formula	theory	remark	static relative permittivity ε_r
melt-quenched amorphous tin indium gallium tungsten oxide (In/(Sn+In+Ga+W) = 0.3, Ga/(Sn+In+Ga+W) = 0.22, W/(Sn+In+Ga+W) = 0.17)	r2SCAN	a learned potential made the glass	14.1
melt-quenched amorphous IZO (Zn:In = 67:33)	r2SCAN	a learned potential made the glass	14.0
melt-quenched amorphous hafnium tantalum oxide (Ta/(Hf+Ta) = 0.28)	r2SCAN	a learned potential made the glass	18.1
melt-quenched amorphous silicon tantalum hafnium oxide (Ta/(Si+Ta+Hf) = 0.34, Hf/(Si+Ta+Hf) = 0.29)	r2SCAN	a learned potential made the glass	9.78
melt-quenched amorphous SiCaON (25.5 at.% Si, 19.2 at.% Ca, 25.4 at.% O and 29.9 at.% N)	r2SCAN	a learned potential made the glass	11.1
melt-quenched amorphous indium magnesium aluminum oxide (Mg/(In+Mg+Al) = 0.3, Al/(In+Mg+Al) = 0.13)	r2SCAN	a learned potential made the glass	13.5
melt-quenched amorphous Se-Ge-Te (19 at.% Ge and 5 at.% Te, balance Se)	r2SCAN	a learned potential made the glass	9.93
melt-quenched amorphous LaSiAlON (18.4 at.% La, 14.3 at.% Si, 8.2 at.% Al, 40.2 at.% O and 18.9 at.% N)	r2SCAN	a learned potential made the glass	16.3
melt-quenched amorphous aluminum boron germanium yttrium oxide (B/(Al+B+Ge+Y) = 0.11, Ge/(Al+B+Ge+Y) = 0.11, Y/(Al+B+Ge+Y) = 0.1)	r2SCAN	a learned potential made the glass	9.42
amorphous Hf59Al18Zr18Ti5 oxide	r2SCAN	a learned potential made the glass	19.2
melt-quenched amorphous lanthanum zirconium aluminum hafnium oxide (Zr/(La+Zr+Al+Hf) = 0.29, Al/(La+Zr+Al+Hf) = 0.27, Hf/(La+Zr+Al+Hf) = 0.12)	r2SCAN	a learned potential made the glass	19.1
melt-quenched amorphous silicon zirconium aluminum oxide (Si₀.₇₈Zr₀.₁₂Al₀.₁O₁.₉₅)	r2SCAN	a learned potential made the glass	4.93